wurtzite AlN with Be on 4.17% of the cation sites and Ti on 4.17% of the cation sites, stress-free, one quasi-random Al44Be2Ti2N48 cell; GGA-PBEsol (remark: the same calculation in r2SCAN+rVV10 missed its lab check); high-frequency relative permittivity ε_∞ perpendicular to c: 4.75; ε∞ (E ∥ c): 5.04
Ca-doped wurtzite ZnO with Ca on 25% of cation sites, (0001) film at -2% biaxial strain, one quasi-random Zn36Ca12O48 cell; r²SCAN+rVV10 (remark: this method missed its lab check); high-frequency relative permittivity ε_∞ perpendicular to c: 3.91; ε∞ (E ∥ c): 3.99
wurtzite ZnO with Na on 8.33% of the cation sites and compensating vacancies on 4.17% of the O sites, stress-free, one quasi-random Zn44Na4O46 cell; r²SCAN (remark: the same calculation in r2SCAN+rVV10 missed its lab check); high-frequency relative permittivity ε_∞ perpendicular to c: 4.24; ε∞ (E ∥ c): 4.31
wurtzite GaN with 16.7% Ca and 16.7% Zr on the cation sublattice, (0001) film at +2% biaxial strain, one quasi-random Ga32Ca8Zr8N48 cell; r²SCAN (remark: the same calculation in r2SCAN+rVV10 missed its lab check); high-frequency relative permittivity ε_∞ perpendicular to c: 6.04; ε∞ (E ∥ c): 6.07
wurtzite GaN with 25% Zn and 25% Sn on the cation sublattice, stress-free, one quasi-random Ga24Zn12Sn12N48 cell; r²SCAN (remark: the same calculation in r2SCAN+rVV10 missed its lab check; the gap is narrow, which makes responses unsure); high-frequency relative permittivity ε_∞ perpendicular to c: 6.96; ε∞ (E ∥ c): 7.31
wurtzite GaN with 8.33% Li and 16.7% Zr on the cation sublattice, stress-free, one quasi-random Ga36Zr8Li4N48 cell; r²SCAN (remark: the same calculation in r2SCAN+rVV10 missed its lab check); high-frequency relative permittivity ε_∞ perpendicular to c: 5.82; ε∞ (E ∥ c): 5.97
wurtzite GaN with Mg on 16.7% of the cation sites and Sn on 16.7% of the cation sites, stress-free, one quasi-random Ga32Mg8Sn8N48 cell; GGA-PBEsol (remark: the same calculation in r2SCAN+rVV10 missed its lab check); high-frequency relative permittivity ε_∞ perpendicular to c: 6.42; ε∞ (E ∥ c): 6.68
wurtzite ZnO with 8.33% of the anions replaced by S, stress-free, Zn48O44S4 cell; HSE (remark: the same calculation in r2SCAN+rVV10 missed its lab check); high-frequency relative permittivity ε_∞ perpendicular to c: 3.90; ε∞ (E ∥ c): 4.02